First-principles data

LaPtAlSi<sub>2</sub> (I4mm), neutral aluminum-on-lanthanum antisite, 45-atom cell
functional: PBEsol
density of electronic states g(E) within roughly 0.4 eV on either side of the Fermi level: 0.353 states/eV per atom

Sb4STe5, sheet
functional: HSE06
ionization potential: 5.1 eV

Sr<sub>3</sub>PbBa<sub>2</sub>B<sub>2</sub>N<sub>6</sub> (I4mm)
functional: HSE06
remark: doubtful: it includes the strain energy of another functional's geometry
energy of mixing ΔE<sub>mix</sub> (reference states: Sr<sub>2</sub>BaBN<sub>3</sub> and Pb<sub>2</sub>BaBN<sub>3</sub>, both in space group P4/mmm): -38.50 meV atom⁻¹

PtAg<sub>3</sub> (Pm-3m), silver-site zinc, 1 in 24
functional: r2SCAN
lattice parameter a: 4.043 Å
mean dopant–neighbour distance over the 12 closest atoms: 2.824 Å
relative change in volume per atom: -0.665 %

Pb<sub>4</sub>SSe<sub>2</sub>Te (Cmmm), selenium-site phosphorus, 1 in 8
functional: HSE06
calculated largest energy gap near the Fermi level: 0.609 eV
calculated HOMO-LUMO energy gap ΔE<sub>HL</sub>: 0.000 eV

ZrTe2 (C2/m)
functional: r2SCAN
closest atom–atom distance: 2.891 Å

GaAl3N4 (P-4m2), Zn substituting for Al (site 2 of 2), 1 in 24
functional: PBEsol
M<sub>tot</sub> per cell: 0.999 μ_B
maximum spin magnetic moment on a single atom: 0.125 μ_B

Pd<sub>4</sub>Ge (Cmmm), neutral interstitial hydrogen, 30-atom cell, Ge-rich
functional: r2SCAN+SOC
remark: doubtful: it includes the strain energy of another functional's geometry
E<sub>f</sub>: -0.1 eV

TiMnO<sub>4</sub>(100) (I-4m2), 5.6 Å film
functional: HSE06
maximum spin magnetic moment on a single atom: 2.520 μ_B

Pd<sub>2</sub>AuZn<sub>3</sub> (P4/mmm), neutral zinc-on-palladium antisite, 24-atom cell
functional: r2SCAN+SOC
density of electronic states g(E) within roughly 0.4 eV on either side of the Fermi level: 0.319 states/eV per atom

Ir<sub>8</sub>Pd(110) (I4/mmm), 11.5 Å film
functional: LDA
density of electronic states g(E) within roughly 0.2 eV on either side of the Fermi level: 1.196 states/eV per atom

Sn<sub>3</sub>GeSe<sub>4</sub>(110) (P2/c), 10.5 Å film
functional: HISS
conduction band minimum below the vacuum level: 3.5 eV

Hg<sub>3</sub>Zn<sub>2</sub>Te<sub>5</sub> (Cm), tellurium-site bismuth (site 4 of 5), 1 in 15
functional: SOGGA
remark: doubtful: it includes the strain energy of another functional's geometry
energy of substitution: 1.4 eV

tetragonal Sr<sub>2</sub>CoOsO<sub>6</sub>(100), 11.0 Å film
functional: PBEsol
remark: doubtful
E<sub>vac</sub> − E<sub>F</sub>: 4.5 eV

Mn<sub>2</sub>FePd<sub>3</sub>Ni<sub>6</sub> (Amm2)
functional: r2SCAN+rVV10
density of electronic states g(E) within roughly 0.4 eV on either side of the Fermi level: 0.535 states/eV per atom
spin polarization ratio near the Fermi energy: -44.66 %
maximum spin magnetic moment on a single atom: 3.900 μ_B

K2NiO2, (110) film, about 11 Å thick, with Co for the outermost Ni
functional: PBEsol
net magnetic moment μ: 0.5 μB per atom